the aqueous oxidation of the Si-Si bond of Si(SiH3)3-SiH3 (a cluster model of silicon) by H2O2 (3 further explicit waters, etchant at 1 mol/L, multistep oxidation) was studied in ωB97M-V/SMD//B3LYP-D4 (remark: this method missed its lab check; the change with temperature is unreliable), where its ΔG‡ at 80 °C (maximum rise in G from the reactants or any prior minimum) equals 140.0 kJ/mol and its log10 of the reaction rate per bond in 1/s from the Eyring equation at 80 °C with 1 M etchant equals -7.8. Within ωB97M-V/SMD//B3LYP-D4, the cleavage of the Si–N bond of the silicon nitride cluster model Si(NHSiH3)3-NH2 by H3PO4 in aqueous solution (1 M etchant, 3 more waters treated explicitly, associative channel) (remark: this method missed its lab check; the change with temperature is unreliable; ωB97M-V's Si-N barriers are far below those from measured etch rates) is found to have a ΔG‡ at 80 °C (maximum rise in G from the reactants or any prior minimum) of 29.7 kJ/mol, a log10 of the reaction rate per bond in 1/s from the Eyring equation at 80 °C with 1 M etchant of 8.5, a ΔG‡ at 160 °C (maximum rise in G from the reactants or any prior minimum) of 46.4 kJ/mol and a log10 of the reaction rate per bond in 1/s from the Eyring equation at 160 °C with 1 M etchant of 7.4. the aqueous oxidation of the Si-Si bond of SiH2(OH)-SiH2CH3 (a cluster model of carbon-doped silicon) by peracetic acid (3 further explicit waters, etchant at 1 mol/L, multistep oxidation) was studied in ωB97M-V/SMD//B3LYP-D4 (remark: this method missed its lab check; the change with temperature is unreliable), where its ΔG‡ at 80 °C (maximum rise in G from the reactants or any prior minimum) equals 84.3 kJ/mol and its log10 of the reaction rate per bond in 1/s from the Eyring equation at 80 °C with 1 M etchant equals 0.4. Si–C bond cleavage by HF in the low-k organosilicate cluster model Si(CH3)2(OH)-CH3 in aqueous solution (dissociative mechanism, 3 additional explicit waters, etchant concentration 1 mol/L) was studied in ωB97M-V/SMD//B3LYP-D4 (remark: this method missed its lab check; the change with temperature is unreliable), where its ΔG‡ at 80 °C (maximum rise in G from the reactants or any prior minimum) equals 166.3 kJ/mol and its log10 of the reaction rate per bond in 1/s from the Eyring equation at 80 °C with 1 M etchant equals -11.7. the aqueous cleavage of the Ti-N bond of Ti(OH)3-NHTi(OH)3 (a cluster model of the oxidised surface of a nitride of Ti) by HO2⁻ (keeping its O-O bond) (3 further explicit waters, etchant at 1 mol/L, a path on which the metal first binds the new group) was studied in ωB97M-V/SMD//B3LYP-D4 (remark: this method missed its lab check; the change with temperature is unreliable; a lower path may exist; the metal has fewer neighbors than in many solids, so may react far more easily than its film; the metal may hold too few waters; ωB97M-V's barriers on metals are below measured ones; forms with a further bridge, which can be much lower, were left out), where its Gibbs free energy of activation ΔG‡ at 80 °C for the greatest climb from the reactants or any previously reached minimum (whether or not on the path) equals 38.0 kJ/mol and its log10 of the reaction rate per bond in 1/s from the Eyring equation at 80 °C with 1 M etchant equals 7.2. Within ωB97M-V/SMD//B3LYP-D4, Ge–O bond scission by HF in water for GeH(GeH3)2–OH (a cluster model of Ge) (1 M etchant, 3 more waters treated explicitly, associative channel) (remark: this method missed its lab check; the change with temperature is unreliable) is found to have a ΔG‡ at 80 °C (maximum rise in G from the reactants or any prior minimum) of 76.4 kJ/mol and a log10 of the reaction rate per bond in 1/s from the Eyring equation at 80 °C with 1 M etchant of 1.6. aqueous-phase Si–N bond cleavage by H2O in the silicon nitride model cluster Si(NH2)2(OH)-NH2 (+3 explicit H2O, pure H2O, associative) was studied in ωB97M-V/SMD//B3LYP-D4 (remark: this method missed its lab check; the change with temperature is unreliable; ωB97M-V's Si-N barriers are far below those from measured etch rates), where its ΔG‡ at 80 °C (maximum rise in G from the reactants or any prior minimum) equals 68.9 kJ/mol, its log10 of the Eyring rate constant per bond (s⁻¹) in pure water at 80 °C equals 2.7, its ΔG‡ at 160 °C (maximum rise in G from the reactants or any prior minimum) equals 83.0 kJ/mol and its log10 of the Eyring rate constant per bond (s⁻¹) in pure water at 160 °C equals 2.9. the aqueous cleavage of the Ga-As bond of Ga(OH)2(H2O)-AsH2 (a cluster model of GaAs) by acid hydrolysis with H3O⁺ (4 further explicit waters, etchant at 1 mol/L, hydrolysis) was studied in ωB97M-V/SMD//B3LYP-D4 (remark: this method missed its lab check; the change with temperature is unreliable; the metal has fewer neighbors than in many solids, so may react far more easily than its film; the metal may hold too few waters; ωB97M-V's barriers on metals are below measured ones), where its ΔG‡ at 80 °C (maximum rise in G from the reactants or any prior minimum) equals 79.2 kJ/mol, its log10 of the reaction rate per bond in 1/s from the Eyring equation at 80 °C with 1 M etchant equals 1.2, its ΔG‡ at 160 °C (maximum rise in G from the reactants or any prior minimum) equals 80.6 kJ/mol and its log10 of the reaction rate per bond in 1/s from the Eyring equation at 160 °C with 1 M etchant equals 3.2.